Simulation summary

CuMo8 [I4/mmm], under uniaxial strain of +1% in the [110] direction by PET-OMAD-S (machine-learned potential) -> energy relative to the unstrained structure 0.780 meV atom⁻¹, stress along the uniaxial loading direction (positive for tension) 1.712 GPa
Au7Cu2In2 [Immm], (001) in-plane biaxial strain of +3% by DFT (r2SCAN) -> volume 18.2 Å^3/atom
Hf3AuN [Pm-3m], (110) in-plane biaxial strain of +2% by r2SCAN+D3(BJ)-ATM -> electronic DOS in a window of about ±0.2 eV centered on the Fermi energy 0.526 states/eV per atom, energy relative to the unstrained structure 12.52 meV atom⁻¹, average of the two in-plane principal stresses (tension taken as positive) 5.880 GPa
Mo2SSe3 [Pm], cell parameters taken from Hf2SSe3 by rev-vdW-DF2 -> electronic DOS in a window of about ±0.2 eV centered on the Fermi energy 0.545 states/eV per atom
Sn2HfS4Se2 [C2/m] by HSE06+D3(BJ) -> theoretical E_gap 1.11 eV
CoOF [P41212], spins 90° spiral by DFT (LDA) -> maximum site-projected spin moment 0.983 μB
Mg2Y6N [Fm-3m], (001) in-plane biaxial strain of -0.8% by DFT (r2SCAN) -> volume 26.6 Å^3/atom
MgHg2Zn2Se5 [R3m], cell parameters taken from CdHg2Zn2Se5 by DFT (r2SCAN) -> theoretical E_gap 0.36 eV
Nb2MoReSe8 [P3m1] by rVV10 -> electronic DOS in a window of about ±0.4 eV centered on the Fermi energy 0.571 states/eV per atom
Au4Ga3Bi3 [P3m1], +1% biaxial strain in the (0001) plane, other dimensions held by DFT (LDA) -> electronic DOS in a window of about ±0.2 eV centered on the Fermi energy 0.419 states/eV per atom
Li3MoO3Cl3 [R3] by DFT-PBEsol -> volume 14.5 Å^3/atom
Sc4C3P [R-3m] by DFT-PBEsol -> volume 13.8 Å^3/atom
CsSiN [P4/nmm] by hybrid DFT (HSE06) -> heat of formation 0.16 eV per atom
LaY2O4 [Cmcm], (001) in-plane biaxial strain of +0.75% by DFT-PBEsol (remark: doubtful: the average over energy may be far from the value at the Fermi level itself, and can even change the other way) -> electronic DOS in a window of about ±0.4 eV centered on the Fermi energy 0.256 states/eV per atom
Nb3Ru5Ni4 [Pmmm], (100) in-plane biaxial strain of -3% by AM05 -> electronic DOS in a window of about ±0.4 eV centered on the Fermi energy 0.853 states/eV per atom
LuWO4 [C2/c] by PET-OMat-S (machine-learned potential) -> bulk modulus B_0 159 GPa